Sc2PAs (R-3m), Se substituting for P, 1 in 13 by GGA-PBEsol → density of states within about 0.4 eV of the Fermi energy 0.157 states/eV per atom
Ta3Nb4Rh (P4/mmm), (110) facet, 4.6 Å thick film by HSE06 (remark: doubtful: it includes the strain energy of another functional's geometry) → specific surface energy 2.45 J/m²
Fe8Ir (I4/mmm), (110) facet, 12.1 Å thick film by vdW-DF-C09 → net magnetization 2.40 μB per atom
LaNiBi (F-43m) by GGA-PBEsol → volume 24.2 A^3/atom
RuFeIr4 (Pmmm), (110) facet, 4.4 Å thick film by LDA+SOC → computed VBM–CBM gap 0.00 eV
Ca2Ir4ZnGe3 (P-4m2), neutral missing Ca atom (v_Ca), 30-atom simulation cell, with respect to the elemental phases by BEEF-vdW (remark: doubtful: it includes the strain energy of another functional's geometry) → E_form 3.22 eV
FeCoTe4 (P2/m), sheet, thickness of 2 layers by r²SCAN+rVV10 → cleavage energy Ecl 0.52 J/m²
In3GaAl4Sb3As5 (Pm) by r²SCAN → enthalpy of formation -0.37 eV atom⁻¹
TiSnPtS6 (R3), sheet, thickness of 2 layers by HSEsol → CBM effective mass 0.96 mₑ
La4Zr3ScBi2Sb2 (C2) by r²SCAN → average nearest-neighbor distance around Sc (CN = 12) 3.353 Å, average nearest-neighbor distance around Zr (CN = 12) 3.352 Å
CrB (Cmcm), (100) facet, 8.7 Å thick film by HISS (remark: doubtful: it includes the strain energy of another functional's geometry) → specific surface energy 4.55 J/m²
Fe8Zn (I4/mmm) by HISS → density of states within about 0.2 eV of the Fermi energy 0.330 states/eV per atom, spin polarisation near the Fermi level -31.88 %, maximum local spin moment 3.087 Bohr magnetons
MnCo4Al3 (R-3m) by r²SCAN → density of states within about 0.4 eV of the Fermi energy 0.467 states/eV per atom, spin polarisation near the Fermi level 38.15 %, maximum local spin moment 3.292 Bohr magnetons
La3CuGeS7 (P63), substitutional P impurity at the S site (P_S) (site 2 of 3), substitution level 1/14 by HSE06 (remark: doubtful: it includes the strain energy of another functional's geometry) → substitution energy 2.88 eV
Co4Ni3 (P63/m), (0001) facet, 9.9 Å thick film by HSEsol → computed VBM–CBM gap 0.00 eV
CuMnBiSe3 (P21/m), (010) facet, 7.9 Å thick film by HISS (remark: not the ground state) → computed VBM–CBM gap 2.02 eV
AgCuAsO4 (I-4), neutral Li interstitial (Li_i), simulation box of 28 atoms by r²SCAN → computed maximum gap around the Fermi energy 0.481 eV, computed E_LUMO − E_HOMO 0.000 eV
Au3AgSn3 (R-3), (0001) facet, 11.5 Å thick film by r²SCAN → electron work function 4.37 eV
Sc2AlSi2 (C2/m), substitutional Sb impurity at the Si site (Sb_Si), substitution level 1/12 by HSE06 → substitution energy 0.68 eV
Ga3AlSe4 (P3m1), substitutional As impurity at the Se site (As_Se) (site 5 of 8), substitution level 1/24 by SevenNet-l3i5+D3(BJ) (machine-learned potential) → substitution energy 1.27 eV
Mg4Zn3 (P6/mmm), neutral He interstitial (He_i), in the zinc-rich limit, using a cell of 42 atoms by GGA-PBEsol → E_form 1.70 eV
luzonite (Cu3AsS4), substitutional Pd impurity at the Cu site (Pd_Cu) (site 1 of 2), substitution level 1/15 by HSE06 → density of states within about 0.4 eV of the Fermi energy 0.080 states/eV per atom
HfZrTiTeSe5 (Cm) by SevenNet-0 (machine-learned potential) (remark: doubtful: it includes the strain energy of another functional's geometry) → E_mix (ref. HfZrTiTe6 and HfZrTiSe6, both Cm) -3.295 meV/atom
Ta3NbP4 (Pmm2), neutral missing P atom (v_P) (site 2 of 4), 32-atom simulation cell, with respect to the elemental phases by MACE-MPA-0 (machine-learned potential) → E_form 3.34 eV
BaLaNi2As2 (P-3m1) by MACE-MPA-0 (machine-learned potential) → elastic constant C44 34.54 GPa, isotropic Poisson ratio (VRH) 0.273, longitudinal acoustic velocity (polycrystalline average) 4.213 km/s, polycrystalline shear wave velocity 2.356 km/s, Debye temperature from elastic constants 276.8 K
Ti3NiPt3Bi4 (Cm) by r²SCAN → CBM effective mass 0.44 mₑ
Ta4AuSiC2 (P-6m2), (11-20) facet, 7.9 Å thick film by GGA-PBEsol → electron work function 4.21 eV
TiW7 (P4/mmm), neutral missing W atom (v_W) (site 4 of 4), in the titanium-rich limit, using a cell of 32 atoms by r²SCAN → E_form 3.99 eV
Ag3Rh3Co6Al4 (Cm) by HSE06 → computed VBM–CBM gap 0.00 eV
HfZrS (Imm2) by PET-OMat-S (machine-learned potential) → enthalpy of formation -1.05 eV atom⁻¹
Au5In2 (C2/c) by mBEEF → density of states within about 0.4 eV of the Fermi energy 0.272 states/eV per atom
Cs2NbBr2I4 (C2/m), (001) facet, 13.1 Å thick film by PBEsol+DMFT → largest long-lived d-shell local moment in the paramagnetic state 0.987 Bohr magnetons, instantaneous d-shell moment (maximum over sites) 1.721 Bohr magnetons